DFT results

unsupported 6-cation-layer (001) slab cleaved from ferroelectric o-ZrO2 (Pca21), polar axis c, 1×2 cell, with 2 × (OH⁻ added on the positive face and H⁺ added on the negative face), doped with 1 Hf for Zr per 53 Å² cell, dopants in the outermost cation layer at the polarization's negative face; r2SCAN+rVV10 (remark: this method missed its lab check); segregation energy from the film's middle (negative if favorable) 0.051 eV per Hf